First-principles data

HSE06 gives the sulfur-titanium pair (S_O–Ti_Hf) in m-hafnium oxide (charge -1, spin 1/2, on the O site with 3 Hf at a mean 2.08 Å, about C1 symmetry, nucleus: Hf with 6 O at 2.04 to 2.29 Å and 1 S at 2.49 Å, 3.95 Å from the atom with the most spin) (remark: hardly checked against measurements for such a metal; the isotropic part lacks core polarization) a smallest-magnitude principal value of the ¹⁷⁷Hf hyperfine tensor of 7.71 MHz, a principal component of A(¹⁷⁷Hf) with the second-largest magnitude of 7.84 MHz and a hafnium-177 hyperfine interaction tensor eigenvalue farthest from zero of 9.63 MHz.